Simulation summary

Calculations on Ga_As defect near the interface between Al₂O₃ and As-terminated GaAs(001) (3.4 Å into the GaAs from interface 2, the lower As-terminated (001) face of GaAs against Al2O3, at a site bonded to 4 Ga) with TASK (remark: one site in one model; not converged with the cell's size; the same calculation in HSE06 missed its lab check) yield a transition level above valence band of GaAs (0/-1) of 0.35 eV.

Calculations on a 4-layer stack of WSi2N4 in AbBcBbA CaAbAaC AbBcBbA BcCaCcB stacking (registry given bottom first, anions in caps) with r²SCAN+rVV10 yield a lattice constant (fixed at the lone layer's) of 2.895 Å.

With ωB97M-V/C-PCM//B3LYP-D4, we obtain for the aqueous cleavage of the Si-O bond of Si(SiH3)3-OH (a cluster model of silicon) by OH⁻ (3 extra explicit H2O, [etchant] = 1 M, associative pathway) (remark: this method missed its lab check; the change with temperature is unreliable) a log10 of the Eyring rate per bond in s⁻¹ (80 °C, 1 mol/L of etchant) of 4.5.

With r²SCAN + Landauer transport, we obtain for Zn at the Σ3 (111)[1-10] symmetric tilt grain boundary (coherent twin) in fcc Rh (substituting for Rh, 3.2 solute atoms per nm²) (remark: this method missed its lab check on pure metals' clean boundaries; may not be converged) a specific resistance added to the clean boundary's of 0.183 fΩ m², a specific resistance of 0.257 fΩ m², a mean electron reflection probability of 36.2 % and a Landauer conductance per area of 1.411 ×10¹⁵ S/m².

With DD-PBE0 on HSE06 geometries, we obtain for N on O's site next to interstitial Na in α-quartz SiO2 [P3221] (charge +1, spin 1/2, about C1 symmetry, nucleus: Si with 3 O at 1.59 to 1.63 Å and 1 N at 1.72 Å, 1.72 Å from the atom with the most spin) a net spin on the atom (in its Voronoi cell) of 0.006 electrons.

With r²SCAN with half a core hole, we obtain for a random O atom in amorphous In-Ga-Zn oxide (In:Ga:Zn = 4:2:3) (defect-free) (remark: such values missed their lab check; a learned potential made the glass) a centroid of the O K-edge absorption (over 528 to 548 eV, with 1 eV broadening, calibrated to ZnO's measured peak, lowest of 48 sites) of 538.33 eV, a centroid of the O K-edge absorption (over 528 to 548 eV, with 1 eV broadening, calibrated to ZnO's measured peak, highest of 48 sites) of 539.45 eV, a scatter (1σ) of the centroid of the O K-edge absorption (over 48 sites) of 0.30 eV, a centroid of the O K-edge absorption (over 528 to 548 eV, with 1 eV broadening, calibrated to ZnO's measured peak, mean over the 4 sites where it's bonded to 2 In and 1 Ga) of 538.70 eV and a centroid of the O K-edge absorption (over 528 to 548 eV, with 1 eV broadening, calibrated to ZnO's measured peak, mean over the 4 sites where it's bonded to 2 In and 1 Zn) of 538.62 eV.

With harmonic transition-state theory on RPBE//rev-vdW-DF2, we obtain for the reaction CH3CH2CH2* → CH3CHCH2* + H* on Al/Cu-terminated η2-CuAl(001) (axes b < c < a) a log10 of the forward rate constant in s⁻¹ (200 °C) of 0.8, a log10 of the forward rate constant in s⁻¹ (300 °C) of 2.9, a log10 of the forward rate constant in s⁻¹ (400 °C) of 4.4 and a log10 of the backward rate constant in s⁻¹ (300 °C, per site at unit coverages) of 5.7.

Calculations on the scandium–tantalum complex (Sc_{Zr}–Ta_{Zr}) in monoclinic zirconium dioxide (charge +1, spin 1/2, about C1 symmetry, nucleus: Zr with 7 O at 2.06 to 2.23 Å, 2.2 Å from the atom with the most spin) with HSE06 (remark: the isotropic part is numerically unsure by about 3 MHz; the isotropic part lacks core polarization) yield an isotropic ⁹¹Zr hyperfine coupling a of 10.1 MHz.

With r²SCAN, we obtain for the fluorine–fluorine complex (F_{O}–F_{O}) in cubic yttria (charge state 0) a Bader charge of Y (one atom 1.7 Å from the defect's centre) of 2.00 e, a Bader charge of Y (one atom 2.6 Å from the defect's centre) of 2.12 e, a Bader charge of O (mean over 2 atoms 2.7 Å from the defect's centre) of -1.47 e, a Bader charge of Y (one atom 2.8 Å from the defect's centre) of 2.23 e, a Bader charge of O (one atom 2.9 Å from the defect's centre) of -1.46 e and a Bader charge of Y (one atom 3.2 Å from the defect's centre) of 2.04 e.

Calculations on the etch step ClF(g) → Cl (on the site's own Si) + F (on the site's own Si), with the surface's Si-Si (the named bond) and Si-F parted, and Si-F formed (the first reaction of ClF near the Si-Si back bond of (*Si)3SiF) on F-terminated Si(111) with one F per top-layer Si atom (1.15 nm² supercell) with HSE06-D3(BJ)//r²SCAN+rVV10 (remark: r2SCAN+rVV10 missed its lab check on barriers; another bond may react more easily) yield an activation barrier (from the adsorbed state) of 0.86 eV, a transition-state energy (relative to the separated reactants) of 0.77 eV, a reverse barrier of 4.47 eV and an overall barrier (largest rise from any state to a later one) of 0.86 eV.

With r²SCAN, we obtain for β-phase Ga₂O₃ (C2/m) doped on Ga sites to Ta/(Ta + Ga) = 2.5 at.% (9.5×10²⁰ Ta atoms/cm³) (neutral dopant in a periodic supercell, site coordinated by 6 O, undoped r2SCAN lattice parameters, Cs site symmetry, without SOC) (remark: not checked against measurements) a Fermi level above the conduction band edge of 1.050 eV.

Calculations on AlI₃(ads) on θ-CuAl₂(001) (Al-term., 8.2 Cl/nm² preadsorbed) (supercell area of 1.46 nm²) with r²SCAN+rVV10//rev-vdW-DF2 (remark: the same calculation in rev-vdW-DF2 missed its lab check on clean surfaces; the surface itself rearranges; the layer rearranges into a higher form than its reference, and a lower one may exist) yield an adsorption energy (negative if bound) of -0.97 eV.

With r²SCAN, we obtain for GaAlAs2 (P-4m2) with Be on 3.12% of the Ga sites (3.4×10²⁰ cm⁻³) (ordered alloy, periodic array of neutral dopants, at the undoped r2SCAN lattice, no spin-orbit coupling) (remark: not checked against measurements) a shift of the valence band edge on doping (aligned at the host's cores) of 0.033 eV, a spectral weight kept by the valence band edge of 99 %, a share of the valence band edge on Be of 0.4 %, a shift of the conduction band edge on doping (aligned at the host's cores) of 0.039 eV, a spectral weight kept by the conduction band edge of 98 % and a share of the conduction band edge on Be of 0.2 %.

With r²SCAN, we obtain for an O atom (bonded to 2 In and 2 Zn; 2.90 Å from the defect) at an O vacancy holding one H (charge +1; as H on metal; the missing O was bonded to 4 Zn; nearest metals Zn at 1.9 Å, Zn at 2.0 Å, Zn at 2.0 Å, Zn at 2.6 Å and In at 3.0 Å) in a-In-Zn-O (cation ratio In:Zn = 1:5) (remark: such values missed their lab check; a learned potential made the glass; the sign means little, as η is near 1) a quadrupole coupling C_Q of ¹⁷O of 2.13 MHz and a field-gradient asymmetry η of 0.97.

Calculations on InGaZnO4 (R3m) with As on 11.1% of the In sites (1.4×10²¹ cm⁻³) (crystal with Ga and Zn in separate layers, periodic array of neutral dopants, at the undoped r2SCAN lattice, lowest competing form, site symmetry m) with r²SCAN (remark: not checked against measurements) yield an energy relative to the preferred form with site symmetry m of 0.04 eV, a mean nearest-neighbor distance of As of 2.177 Å, a shortest nearest-neighbor distance of As of 1.989 Å, a longest nearest-neighbor distance of As of 2.373 Å and a displacement of As from the lattice site of 0.07 Å.

With r²SCAN with semicore states, we obtain for a Ga atom (bonded to 4 O at 1.84 to 1.87 Å) in a-InGaZnO₄ obtained at a quenching rate of 3 K ps⁻¹ (undefected host, quenched structure no. 6) (remark: such values missed their lab check; a learned potential made the glass) a quadrupole coupling C_Q of ⁷¹Ga of 12.2 MHz.